1. Al3N2P [P3m1], +3% shear strain between [0001] and [11-20]: PBEsol computed VBM–CBM gap 0.0 eV
2. Al3Ni4W [I4/mmm]: HSE06 lowest zone-center optical phonon frequency (negative if imaginary) 78.98 cm-1
3. ordered Sc0.5Ga0.5N [R-3m], +0.8% uniaxial strain along [11-20]: evGW0@r2SCAN computed VBM–CBM gap 2.8 eV
4. Pd2YGe2 [I4/mmm], +1% uniaxial strain along [100]: vdW-DF-C09 (remark: without LO-TO splitting) highest phonon wavenumber at q = 0 (without LO–TO splitting) 283 cm-1
5. V5TiC4N2 [C2]: r²SCAN avg. distance from Ti to its 6 NNs 2.099 Å, avg. distance from V to its 6 NNs 2.077 Å
6. AlAsO4 [P3121]: vdW-DF2 E_f -2.2 eV per atom; vs measured: formation enthalpy -1431.1 kJ/mol (298.15 K)
7. β-Sn, +1% uniaxial strain along [001], other dimensions held: HSE06 average DOS within approximately ±0.2 eV of the Fermi level 0.417 states/eV per atom, mean Fermi speed 14.25 10⁵ m/s, strain-induced change in total energy 0.764 meV atom⁻¹, applied uniaxial stress (σ > 0 for tension) 0.965 GPa
8. MoTaCN [R3m], on the lattice of TaNbCN: optB88-vdW average DOS within approximately ±0.2 eV of the Fermi level 0.377 states/eV per atom, mean Fermi speed 5.376 10⁵ m/s